Calculated properties

Calculations on tetragonal ZrCoGe (zirconium cobalt germanide) [#129] with vdW-DF2 yield a compression modulus of 123 GPa.
With SCAN, we obtain for V_Ni^{×} in trigonal intermetallic Ni2ZnAl2 [#164] (30-atom host supercell) a D(E) averaged from about 0.4 eV below to about 0.4 eV above E_F of 0.403 states/eV per atom.